First-principles data

optB88-vdW//rev-vdW-DF2 predicts that CH2CHCHCH2 adsorbed on Rh(111) (remark: the same calculation in rev-vdW-DF2 missed its lab check on binding energies) has a harmonic free energy of adsorption at 10 Pa (200 °C) of -0.86 eV, a harmonic free energy of adsorption at 10 Pa (300 °C) of -0.58 eV and a harmonic free energy of adsorption at 10 Pa (400 °C) of -0.31 eV.

r2SCAN+rVV10//rev-vdW-DF2 predicts that surface-bound SiH3Cl on silicon-terminated C54-TiSi2(111) (remark: the same calculation in rev-vdW-DF2 missed its lab check on binding energies; a pose with a barely broken bond is lower; some starts fell apart, so it may be short-lived) has a harmonic free energy of adsorption at 10 Pa (200 °C) of 0.78 eV, a harmonic free energy of adsorption at 10 Pa (300 °C) of 0.99 eV and a harmonic free energy of adsorption at 10 Pa (400 °C) of 1.19 eV.

r2SCAN+rVV10//rev-vdW-DF2 gives AlCl adsorbed on the Al-terminated θ-CuAl2(001) surface (remark: the same calculation in rev-vdW-DF2 missed its lab check on binding energies) a harmonic free energy of adsorption at 10 Pa (200 °C) of -0.81 eV, a harmonic free energy of adsorption at 10 Pa (300 °C) of -0.57 eV and a harmonic free energy of adsorption at 10 Pa (400 °C) of -0.34 eV.

rev-vdW-DF2 predicts that cyclo-CHCHCHCHCHCHCHCH adsorbed on Cu(111) (remark: this method missed its lab check on binding energies) has a harmonic free energy of adsorption at 10 Pa (200 °C) of -0.47 eV, a harmonic free energy of adsorption at 10 Pa (300 °C) of -0.20 eV and a harmonic free energy of adsorption at 10 Pa (400 °C) of 0.07 eV.

optB88-vdW//rev-vdW-DF2 gives WO2F adsorbed on the W (110) facet (remark: the same calculation in rev-vdW-DF2 missed its lab check on binding energies) a harmonic free energy of adsorption at 10 Pa (200 °C) of -3.70 eV, a harmonic free energy of adsorption at 10 Pa (300 °C) of -3.40 eV and a harmonic free energy of adsorption at 10 Pa (400 °C) of -3.11 eV.

rev-vdW-DF2 predicts that NH3 adsorbed on Co/Si-terminated CoSi2(110) (remark: this method missed its lab check on binding energies) has a harmonic free energy of adsorption at 10 Pa (200 °C) of 0.11 eV, a harmonic free energy of adsorption at 10 Pa (300 °C) of 0.33 eV and a harmonic free energy of adsorption at 10 Pa (400 °C) of 0.55 eV.

RPBE//rev-vdW-DF2 gives CO adsorbed on the Mo (321) facet (remark: the same calculation in rev-vdW-DF2 missed its lab check on binding energies) a harmonic free energy of adsorption at 10 Pa (200 °C) of -0.44 eV, a harmonic free energy of adsorption at 10 Pa (300 °C) of -0.20 eV and a harmonic free energy of adsorption at 10 Pa (400 °C) of 0.03 eV.

optB88-vdW//rev-vdW-DF2 gives Al(CH3CH(CH2)CH3)2(Me-amd) adsorbed on Al-terminated RuAl(100) (Me-amd: N,N'-dimethylacetamidinate) (remark: the same calculation in rev-vdW-DF2 missed its lab check on binding energies) a harmonic free energy of adsorption at 10 Pa (200 °C) of -0.28 eV, a harmonic free energy of adsorption at 10 Pa (300 °C) of 0.07 eV and a harmonic free energy of adsorption at 10 Pa (400 °C) of 0.42 eV.

optB88-vdW//rev-vdW-DF2 predicts that SiCl3N(C(CH3)(NCH(CH3)2))(CH(CH3)2) adsorbed on Co/Si-terminated CoSi(100) (remark: the same calculation in rev-vdW-DF2 missed its lab check on binding energies; a lower, chelated state may have been missed) has a harmonic free energy of adsorption at 10 Pa (200 °C) of 0.36 eV, a harmonic free energy of adsorption at 10 Pa (300 °C) of 0.66 eV and a harmonic free energy of adsorption at 10 Pa (400 °C) of 0.95 eV.

rev-vdW-DF2 predicts that HN(CH3)2 surface species on an Al3Ti(110) slab with aluminum termination (remark: this method missed its lab check on binding energies) has a harmonic free energy of adsorption at 10 Pa (200 °C) of 0.15 eV, a harmonic free energy of adsorption at 10 Pa (300 °C) of 0.40 eV and a harmonic free energy of adsorption at 10 Pa (400 °C) of 0.64 eV.

optB88-vdW//rev-vdW-DF2 gives AlH2(CH3) on Al/Ni-terminated NiAl(110) (remark: the same calculation in rev-vdW-DF2 missed its lab check on binding energies) a harmonic free energy of adsorption at 10 Pa (200 °C) of -0.75 eV, a harmonic free energy of adsorption at 10 Pa (300 °C) of -0.48 eV and a harmonic free energy of adsorption at 10 Pa (400 °C) of -0.22 eV.

RPBE//rev-vdW-DF2 gives AlI3 on Al/Ir-terminated IrAl(110) (remark: the same calculation in rev-vdW-DF2 missed its lab check on binding energies) a harmonic free energy of adsorption at 10 Pa (200 °C) of -0.60 eV, a harmonic free energy of adsorption at 10 Pa (300 °C) of -0.32 eV and a harmonic free energy of adsorption at 10 Pa (400 °C) of -0.06 eV.

optB88-vdW//rev-vdW-DF2 gives H2O* on NiSi(010) (Ni/Si termination, cell with b < a < c) (remark: the same calculation in rev-vdW-DF2 missed its lab check on binding energies) a harmonic free energy of adsorption at 10 Pa (200 °C) of 0.56 eV, a harmonic free energy of adsorption at 10 Pa (300 °C) of 0.79 eV and a harmonic free energy of adsorption at 10 Pa (400 °C) of 1.02 eV.

RPBE//rev-vdW-DF2 predicts that TaBr5 surface species on an Al3Ta(110) slab with aluminum termination (remark: the same calculation in rev-vdW-DF2 missed its lab check on binding energies) has a harmonic free energy of adsorption at 10 Pa (200 °C) of 0.46 eV, a harmonic free energy of adsorption at 10 Pa (300 °C) of 0.73 eV and a harmonic free energy of adsorption at 10 Pa (400 °C) of 1.00 eV.

rev-vdW-DF2 predicts that SiFI3* on mixed Ru/Si-terminated RuSi(110) (CsCl structure) (remark: this method missed its lab check on binding energies; some starts fell apart, so it may be short-lived) has a harmonic free energy of adsorption at 10 Pa (200 °C) of 0.22 eV, a harmonic free energy of adsorption at 10 Pa (300 °C) of 0.49 eV and a harmonic free energy of adsorption at 10 Pa (400 °C) of 0.75 eV.

r2SCAN+rVV10//rev-vdW-DF2 gives SiF2 surface species on a NbSi2(10-12) slab with silicon termination (remark: the same calculation in rev-vdW-DF2 missed its lab check on binding energies) a harmonic free energy of adsorption at 10 Pa (200 °C) of -0.89 eV, a harmonic free energy of adsorption at 10 Pa (300 °C) of -0.65 eV and a harmonic free energy of adsorption at 10 Pa (400 °C) of -0.41 eV.

r2SCAN+rVV10//rev-vdW-DF2 predicts that CH3Cl adsorbed on Si-terminated TaSi2(10-12) (remark: the same calculation in rev-vdW-DF2 missed its lab check on binding energies) has a harmonic free energy of adsorption at 10 Pa (200 °C) of 0.72 eV, a harmonic free energy of adsorption at 10 Pa (300 °C) of 0.94 eV and a harmonic free energy of adsorption at 10 Pa (400 °C) of 1.16 eV.

optB88-vdW//rev-vdW-DF2 gives Zn(C2H5)F adsorbed on Ru(0001) (remark: the same calculation in rev-vdW-DF2 missed its lab check on binding energies) a harmonic free energy of adsorption at 10 Pa (200 °C) of -0.34 eV, a harmonic free energy of adsorption at 10 Pa (300 °C) of -0.10 eV and a harmonic free energy of adsorption at 10 Pa (400 °C) of 0.14 eV.

optB88-vdW//rev-vdW-DF2 gives cyclo[CH(SiI3)CHCHCHCH] adsorbed on the Si-terminated (011) surface of MnP-type RhSi (b < a < c) (remark: the same calculation in rev-vdW-DF2 missed its lab check on binding energies) a harmonic free energy of adsorption at 10 Pa (200 °C) of -0.37 eV, a harmonic free energy of adsorption at 10 Pa (300 °C) of -0.05 eV and a harmonic free energy of adsorption at 10 Pa (400 °C) of 0.28 eV.

rev-vdW-DF2 gives SiF4 adsorbed on Ni-terminated δ-Ni2Si(100) (axes b < a < c) (remark: this method missed its lab check on binding energies) a harmonic free energy of adsorption at 10 Pa (200 °C) of 0.82 eV, a harmonic free energy of adsorption at 10 Pa (300 °C) of 1.03 eV and a harmonic free energy of adsorption at 10 Pa (400 °C) of 1.23 eV.

optB88-vdW//rev-vdW-DF2 gives SiF2 adsorbed on Ir(111) (remark: the same calculation in rev-vdW-DF2 missed its lab check on binding energies) a harmonic free energy of adsorption at 10 Pa (200 °C) of -1.80 eV, a harmonic free energy of adsorption at 10 Pa (300 °C) of -1.55 eV and a harmonic free energy of adsorption at 10 Pa (400 °C) of -1.29 eV.

rev-vdW-DF2 gives cyclo[CH(SiH3)CHCHCHCH]* on Si-terminated tetragonal MoSi2(112) (remark: this method missed its lab check on binding energies) a harmonic free energy of adsorption at 10 Pa (200 °C) of -0.28 eV, a harmonic free energy of adsorption at 10 Pa (300 °C) of 0.01 eV and a harmonic free energy of adsorption at 10 Pa (400 °C) of 0.29 eV.

rev-vdW-DF2 predicts that surface-bound HN(CH3)2 on PtSi (011) in the b < a < c axis setting, Si-terminated (remark: this method missed its lab check on binding energies) has a harmonic free energy of adsorption at 10 Pa (200 °C) of -0.34 eV, a harmonic free energy of adsorption at 10 Pa (300 °C) of -0.08 eV and a harmonic free energy of adsorption at 10 Pa (400 °C) of 0.17 eV.

optB88-vdW//rev-vdW-DF2 gives adsorbed HCN on β-phase Mo2N(001) with a mixed Mo–N termination (remark: the same calculation in rev-vdW-DF2 missed its lab check on binding energies) a harmonic free energy of adsorption at 10 Pa (200 °C) of -1.09 eV, a harmonic free energy of adsorption at 10 Pa (300 °C) of -0.84 eV and a harmonic free energy of adsorption at 10 Pa (400 °C) of -0.59 eV.